Calculated properties

the reaction Ir(C2H4)2(Cp)* → Ir(cyclo[CCHCHCHCH])(C2H4)2* + H* on Ir(211) precovered with 7.7 CO per nm², 1.82 nm² cell | RPBE//rev-vdW-DF2 (remark: the barrier may be far too high, as the top wasn't joined to the reactant; any barrier to entering the layer is left out; no saddle, as the path falls straight to the products) | apparent activation energy along the proposed path, relative to the reactant in the gas phase: 3.69 eV